First-principles data

L12 ScGa3 was studied in PBEsol, where its bulk modulus equals 83 GPa.
Sc3TiRu4 (space group No. 229) was studied in PBEsol, where its bulk modulus equals 175 GPa.